| formula | symmetry | functional | result | observed |
|---|---|---|---|---|
| ZnIr2V | P4/mmm, #123 | r2SCAN | V magnetic moment 0.61 μB; Ir magnetic moment -0.03 μB | - |
| Pd10LaCa | Pmmm, #47 | r2SCAN | product of resistivity and electron mean free path along the least favourable axis 16.8 ×10⁻¹⁶ Ω m² | - |
| CuNi2Sr2 | R-3m, #166 | r2SCAN+rVV10 | spectral extent of optical hyperbolicity 0.00 eV; absorptive part ε2 of the interband dielectric function averaged from 800 to 2500 nm 25 | - |
| PuPdI6 | C2/m, #12 | r2SCAN+rVV10 | density of states effective mass of holes 6.8 m_e; VB effective density of states at 300 K 4.4e+20 per cm³; E(VB) − E(VB−1) in the spin channel of the valence-band maximum 0.04 eV | - |
| Na2Ca3PuO6 | C2/m | r2SCAN+U | average Na Bader charge 0.86 e; average Ca Bader charge 1.53 e; average Pu Bader charge 2.33 e; average O Bader charge -1.44 e | - |
| FeZnSiO4 | Cmcm, #63 | r2SCAN+U | rate of change of the band gap with pressure -7.7 meV/GPa; theoretical band gap volume deformation potential 1.17 eV; theoretical volume deformation potential of the minimum direct band gap 1.12 eV; d ln M/d ln V 0.07; bulk modulus under hydrostatic loading 152 GPa | - |
| Al2O3 | C2/c, #15 | r2SCAN | formation energy per atom -3.17 eV per atom | Al2O3 (rhombohedral, R-3c): formation enthalpy = -1675.7 kJ/mol, or -3.4735 eV/atom (298 K) |
| In3Sb2 | P-3m1, #164 | r2SCAN+rVV10 | theoretical band gap with SOC 0.00 eV | - |